First-principles data

formula, symmetry, system, functional, remark, result
Ti diffusion along the Σ13 (31-40)[0001] symmetric tilt grain boundary in hcp Ru, -, -, DFT (r2SCAN), this method missed its lab check; may depend on the cell's width, "Ti interstitial/interstitialcy migration energy, [5-720] direction 2.44 eV"
gas-phase ligand-exchange reaction WHCl5 + BH3 → WH2Cl4 + BH2Cl, -, -, r2SCAN-D4//ωB97X-D3(BJ) (ωB97X-V for some structures), not checked against measurements, enthalpy change at 298 K from the separated reactants to the singlet activated complex of step 2 of 2 -69.8 kJ mol⁻¹
(101) surface of α-cristobalite SiO2 with 4.9 Q³ silanols per nm², -, "reaction O-SiH2(NHtBu)* + iPrOH → O-SiH2(OiPr)* + tBuNH2 (co-reactant's ligand exchange; following O-H* + SiH2(NHtBu)2 → O-SiH2(NHtBu)* + tBuNH2; the grafted Si is bonded to one O of the surface), calculated in a cell of 1.63 square nanometers", RPBE//r2SCAN+rVV10, not checked against measurements; the by-product is still bonded, "ΔE (separated reactants → adsorbed products, before desorption) 0.60 eV; desorption energy E_des of the gaseous product -0.98 eV"
molybdenum mononitride, Pnma, "migration of the F interstitial, transition state (highest barrier) for (100) in-plane diffusion, F surrounded by 2 Mo and 4 N, host N off its lattice positions", DFT (r2SCAN), -, F Bader charge -0.74 e; volume of the F atom's Bader basin 7.1 Å3
the reaction HCOOH* → CHOH* + O* on Ir(211) precovered with 1.6 acac per nm², -, "1.82 nm² cell, acac: acetylacetonate", harmonic transition-state theory on RPBE//rev-vdW-DF2, "the layer rearranges into a lower form than its reference; the layer has a lower arrangement that the search missed; counts from the reactant's rearranged layer; the top may be too high, as its layer is in a higher form than the reactant's; the search may have missed a lower arrangement of the layer", log₁₀ of the forward rate constant k_f (s⁻¹) at 200 °C 3.4; log₁₀ of the forward rate constant k_f (s⁻¹) at 300 °C 4.8; log₁₀ of the forward rate constant k_f (s⁻¹) at 400 °C 5.8
SiH4 adsorbed on Si-terminated MnP-type RhSi(011) (axes b < a < c) precovered with 4.4 CH2CHCH2 per nm², -, 1.58 nm² of surface per periodic cell, rev-vdW-DF2, -, r(Si–H) within the adsorbate 1.49 Å
gas-phase dissociative electron attachment e⁻ + P(NHMe)3 → P(NHMe)2 + NHMe⁻, -, -, B2GP-PLYP-D3(BJ)//ωB97X-D3(BJ), not checked against measurements, thermodynamic energy threshold E_thr at 0 K 2.86 eV
the reaction Rh(EtCp)(cod)* + O* → Rh(cyclo[CH2CH2CHCHCH2CHCHCH])(EtCp)* + OH* on Rh(100), -, "cod: 1,5-cyclooctadiene", harmonic transition-state theory on rev-vdW-DF2, "this method missed its lab check on barriers; an adsorbed state has a lower form, perhaps behind a barrier; a lower path, on which other bonds change too, may exist", "common logarithm of the rate constant of the forward reaction in s⁻¹ per site, at 200 °C and unit coverages -1.2; common logarithm of the rate constant of the forward reaction in s⁻¹ per site, at 300 °C and unit coverages 1.3; common logarithm of the rate constant of the forward reaction in s⁻¹ per site, at 400 °C and unit coverages 3.0"
rutile titanium dioxide, -, "Co dopant on a Ti site, total magnetic moment 1 μB for q = 0 and 2 μB for q = -1, metastable configuration at q = -1", HISS, "the same atoms are lower as another defect; a lower electronic state was found; depends on the cell's size; the host also self-traps holes; such barriers missed their lab check, and real ones can be far lower", "hole capture barrier E_b (classical, CCD, initial charge state q = -1) 0.02 eV; Marcus-theory energy barrier to hole capture, initial charge -1 0.03 eV"
the reaction Si3H8* → SiH3SiH2* + SiH3* on Si-terminated C54-TiSi2(111) precovered with 10.3 CH3 per nm², -, 1.36 nm² cell, harmonic transition-state theory on RPBE//rev-vdW-DF2, "the surface itself rearranges; it may split as it lands; the layer has a lower arrangement that the search missed; may include a further rebuilding of the surface; only an estimate, as no saddle converged; the reactant is unbound in this method, so this means little", log₁₀ of the forward rate constant k_f (s⁻¹) at 200 °C -21.7; log₁₀ of the forward rate constant k_f (s⁻¹) at 300 °C -15.6; log₁₀ of the forward rate constant k_f (s⁻¹) at 400 °C -11.3
"indium gallium oxide (amorphous, 1 In per 5 Ga)", -, "O atom (bonded to 3 Ga; 2.78 Å from the defect) at an O vacancy (charge 0; the missing O was bonded to 1 In and 2 Ga; nearest metals Ga at 1.4 Å, In at 1.7 Å, Ga at 2.6 Å, Ga at 3.5 Å and Ga at 3.5 Å)", DFT (r2SCAN), such values missed their lab check; a learned potential made the glass; includes a lasting rearrangement of the glass, C_Q(¹⁷O) 4.68 MHz; η_Q 0.74
"indium zinc oxide (amorphous, 1 In per 3 Zn)", -, "Zn atom (bonded to 4 O; 3.19 Å from the defect) (the higher in coupling of 2 such) at interstitial H (charge -1; as a hydroxyl; nearest metals Zn at 2.4 Å, Zn at 2.7 Å, Zn at 2.7 Å, In at 2.8 Å and In at 2.9 Å)", HSE06 on r2SCAN geometries, "such values missed their lab check; a learned potential made the glass; it may ionize in a larger cell; metals trap two of the electrons, and in HSE06 such forms are almost never as stable as charge +1; includes a lasting rearrangement of the glass", ⁶⁷Zn NQCC (C_Q) 15.9 MHz
C2H2 adsorbed on bare monoclinic HfO2(-111), -, "coverage 0.76 per nm², intact", r2SCAN+rVV10, -, vacuum-level change caused by the adsorbate -0.07 eV
reaction AlH(CH3)2* → AlH(CH3)* + CH3* on Al-terminated γ-TiAl(110) precovered with 10.2 CH3 per nm², -, 1.37 nm² of surface per periodic cell, RPBE//rev-vdW-DF2, "the layer has a lower arrangement that the search missed; the surface itself rearranges; the layer rearranges into a higher form than its reference, and a lower one may exist; may include a further rebuilding of the surface", "apparent activation barrier, referenced to the gas-phase reactant 3.85 eV"
Ge dangling bond (backed by two Si and one Ge) with B in place of the Ge near the interface of SiO2 on relaxed Si0.5Ge0.5(001), -, "depth in Si0.5Ge0.5 = 0.9 Å, relative to interface 1", TASK, one site in one model; shallow levels aren't counted, energetically favoured charge state with E_F at the top of the Si0.5Ge0.5 valence band 0.00 e; q (E_F at Si0.5Ge0.5 CBM) -1 e
the aqueous cleavage of the Si-C bond of Si(OH)F2-CH3 (a cluster model of a low-k organosilicate) by water (helped by NH3), -, "3 further explicit waters, etchant at 1 mol/L, associative path", DLPNO-CCSD(T)/CBS//B3LYP-D4 plus ωB97M-V/SMD solvation, this method missed its lab check, "Gibbs energy change ΔG for forming the prereaction complex from the separated reactants at 25 °C 13.0 kJ mol⁻¹; Gibbs energy of activation for TS1 measured from the separated reactants (Si-O formation and H transfer, 25 °C) 53.4 kJ mol⁻¹; ΔG_IM relative to the sum of the isolated reactants (adduct intermediate, T = 25 °C) 13.8 kJ mol⁻¹; G(TS2) − ΣG(isolated reactants) for Si–C bond breaking with H transfer at 25 °C 158.9 kJ mol⁻¹; Gibbs free energy change from the separated reactants to the product complex at 25 °C -77.0 kJ mol⁻¹"
the reaction SiH2I2* → SiHI2* + H* on Ru/Si-terminated CsCl-type RuSi(110) precovered with 6.2 CO per nm², -, 0.97 nm² cell, harmonic transition-state theory on optB88-vdW//rev-vdW-DF2, the same calculation in rev-vdW-DF2 missed its lab check on clean surfaces' barriers; it may split as it lands, log₁₀ of the forward rate constant k_f (s⁻¹) at 200 °C 7.5; log₁₀ of the forward rate constant k_f (s⁻¹) at 300 °C 8.4; log₁₀ of the forward rate constant k_f (s⁻¹) at 400 °C 9.1
the gas-phase ligand exchange HfH3I + AlH3 → HfH4 + AlH2I, -, -, r2SCAN-D4//ωB97X-D3(BJ), not checked against measurements, enthalpy change of the reaction at 298 K 53.2 kJ mol⁻¹
a-InGaZnO4 (6.9 OH/nm²), -, "band of the bend of OH bonded to Ga and In (one mode per cell) at the reacting site after the step O-H* + Si2Cl6 → O-Si(SiCl3)Cl2* + HCl (SiCl3 = trichlorosilyl), cell covering 1.2 square nanometres", DFT-PBEsol, "not checked against measurements; one small patch, and a learned potential made the glass; the product may have lower forms; rough, from few k-points", per-cell infrared absorption intensity summed over x and y in the surface plane 240 km/mol
Pd2Al3, P-3m1, "free-standing 0.97 nm diameter [0001] nanowire, Al14Pd10 per period, 24 atoms in total", DFT (r2SCAN), not checked against measurements, formation energy per atom relative to the bulk compound at 0 K (chemical potential of excess atoms taken from palladium metal) 0.619 eV per atom; excess energy per unit nominal surface area at 0 K with metallic palladium as the reference for surplus atoms 1.51 J m-2
"reaction Si(OSiH3)(OH)F-OSiH3 + HF + H3PO4 (aq, Si-O cleavage, SiO2 cluster model)", -, "with 3 extra water molecules treated explicitly, 1 mol L⁻¹ preassembled etchant, via an associative pathway", LC-ωPBE-D3(BJ)/SMD//B3LYP-D4, this method missed its lab check, "Gibbs energy change ΔG for forming the prereaction complex from the separated reactants at 25 °C 26.1 kJ mol⁻¹; Gibbs energy of activation for TS1 measured from the separated reactants (Si-F formation and H transfer, 25 °C) 40.1 kJ mol⁻¹; TS2 free energy referenced to the free reactants (H-transfer step, T = 25 °C) 34.9 kJ mol⁻¹; G(INT2, adduct) − G(separated reactants) at 25 °C 30.2 kJ mol⁻¹; G(TS3, Si-O breaking) − ΣG(isolated reactants) at 25 °C 39.4 kJ mol⁻¹; Gibbs free energy change from the separated reactants to the product complex at 25 °C 20.4 kJ mol⁻¹"
"second transition state of Si-Si bond rupture in SiF3-SiH2OH, modelling silicon, by F⁻(aq)", -, "3 further explicit waters, etchant at 1 mol/L, associative path; at this point: Si-O forms, Si-Si breaks and H transfer", B3LYP-D4/C-PCM, -, Si–Si(leaving group) distance 3.214 Å; imaginary frequency magnitude 106 cm⁻¹; d(Si–O) of the forming bond 1.719 Å; angle between the incoming and leaving groups at the reaction center 75 deg
"indium gallium oxide (amorphous, 1 In per 2 Ga)", -, "O atom (bonded to 1 In and 2 Ga; 2.73 Å from the defect) at an O vacancy (charge +2; the missing O was bonded to 3 Ga; nearest metals Ga at 2.2 Å, Ga at 2.6 Å, Ga at 2.6 Å, Ga at 3.1 Å and Ga at 3.2 Å)", DFT (r2SCAN), such values missed their lab check; a learned potential made the glass; includes a lasting rearrangement of the glass, C_Q(¹⁷O) 4.06 MHz; η_Q 0.29
one argon atom introduced into the amorphous Ti37Al27C36 structure, -, "in one cell, at the highest saddle of the easiest endless path, with nearby atoms Al 2.55, Al 2.60, Al 2.65, Al 2.85, Al 3.07, Al 3.11, Al 3.22, Ti 3.45, Ti 3.56 Å away", DFT (r2SCAN), "a learned potential made the glass; no mode is imaginary here, as the unstable one also moves the host", lowest of the three Ar vibrational frequencies with host atoms fixed 117 cm⁻¹; second-highest of the three vibrational frequencies of Ar in the frozen host 197 cm⁻¹; highest of the three Ar vibrational frequencies with host atoms fixed 240 cm⁻¹
WSe2, -, "recoiling W atom, 2H polytype, bonded to 6 Se, 150-atom cell at 0 K, at r2SCAN+rVV10's lattice, kicked about 3° off [0001], 48° from pointing at a bonded neighbour, on a line that passes 0.2 Å from the Se atom 4.9 Å ahead, one trajectory after a recoil of 17.2 eV", HSE06 on r2SCAN geometries, not checked against measurements, maximum potential energy along the trajectory relative to the perfect crystal 14.62 eV
clean (0001) surface of cobalt, -, "surface Co atom (bonded to 9 Co, and to Al of the adsorbate; 0.2 Å below the adsorbate-free surface's top heavy atom) beside intact adsorbed AlCl3, adsorbate coverage of 1.19 per nm²", r2SCAN ΔSCF on r2SCAN+rVV10 geometries, "its lab check passed, but had no case like this; at best metastable, as a reacted form is lower; about the mean of a spin-split line", ΔE_B(Co 2p3/2) relative to the substrate line -0.09 eV; Co 2p3/2 BE shift from the substrate line (initial-state part only) -0.26 eV; final-state contribution to the Co 2p3/2 core-level shift relative to the substrate peak 0.17 eV
"indium zinc oxide (amorphous, 1 In per 5 Zn)", -, "O atom (bonded to 2 In and 2 Zn; 2.92 Å from the defect) at an O vacancy holding two H (charge +2; as one H on metal and a hydroxyl; the missing O was bonded to 4 Zn; nearest metals Zn at 1.7 Å, Zn at 2.0 Å, Zn at 2.2 Å, Zn at 2.6 Å and In at 3.1 Å)", DFT (r2SCAN), "not checked against measurements; a learned potential made the glass; includes a lasting rearrangement of the glass; without the cell's charged background, about 0.2 eV higher per unit of positive charge; with the core hole its sign may differ", "ΔE_B(O 1s, initial state) with respect to the pristine-film O average 0.08 eV; O 1s binding energy shift in the initial-state approximation, relative to the same atom without the defect 0.13 eV"
"amorphous multicomponent oxide with In, Ga and Zn cations in a mole ratio of 1:3:2", -, "O atom (bonded to 2 Ga and 2 Zn; 3.79 Å from the defect) at an O vacancy with one H 3.8 Å away (charge -1; as H on metal; the missing O was bonded to 3 Ga; the metals nearest to the vacant site are Ga at 1.4 Å, In at 2.1 Å, Zn at 2.4 Å, Ga at 3.3 Å and Ga at 3.4 Å)", LAK on r2SCAN geometries, "such values missed their lab check; a learned potential made the glass; metals trap two of the electrons, and in HSE06 such forms are almost never as stable as charge +1", C_Q(¹⁷O) -2.23 MHz
excess Ti atom in non-crystalline Al3O3N, -, "charge state +3, averaged over cells", DD-PBE0 on r2SCAN geometries, "not checked against measurements; a learned potential made the glass; a lower path may be missing; the glass settles at the lowest site, which raises the barrier", E_m for migration 10 Å away from the lowest-energy site 3.36 eV
hydroxylated wz-ZnO(0001) (5.6 μ-OH nm⁻²), -, "surface Zn atom (bonded to 3 O, and to N of the adsorbate; 1.2 Å below the adsorbate-free surface's top heavy atom; one of 2 alike) beside the adsorbed product of the step O-H* + Sn(tBu)(NMe2)3 → O-Sn(tBu)(NMe2)2* + HNMe2, adsorbate coverage of 0.92 per nm²", r2SCAN ΔSCF on r2SCAN+rVV10 geometries, "its lab check passed, but had no case like this; the slab has an unscreened polarization field; the slab's own field lowers the top's lines by roughly 0.2 eV against the substrate's; its calibration, in a metal, may not carry over; the product may have lower forms", "E_B(Zn 2p3/2) (adsorbate-free surface E_vac = 0, calibrated to one experimental line) 1024.16 eV"
"fluorinated alpha-Al2O3(0001), 10.2 F/nm²", -, "ligand transfer F* + HCOOH → HCOO* + HF, which hands HCOO to a top Al atom (originally bonded to 2 O and 2 F), simulation cell with a 1.37 nm² cross-section parallel to the surface", transition-state theory on r2SCAN+rVV10, this method missed its lab check on barriers; a lower path may exist; the products lie above the transition state; the starting site has a lower form, "common logarithm of the elementary-step rate constant in s⁻¹ at 150 °C, referenced to the adsorbed state -0.2; common logarithm of the elementary-step rate constant in s⁻¹ at 250 °C, referenced to the adsorbed state 2.4; common logarithm of the elementary-step rate constant in s⁻¹ at 350 °C, referenced to the adsorbed state 4.1"
HfOF2 in the amorphous phase, -, "ligand transfer F* + SiCl2(CH3)2 → Cl* + SiFCl(CH3)2, which hands Cl to a top Hf atom (originally bonded to 6 F), simulation cell with a 1.39 nm² cross-section parallel to the surface", r2SCAN+rVV10, this method missed its lab check on barriers; a more strongly bound state lies off this path; one site of one small amorphous model; the barrier may be largely the molecule's release from another site, "effective barrier including desorption, defined as the largest rise from any state to a later state 0.98 eV"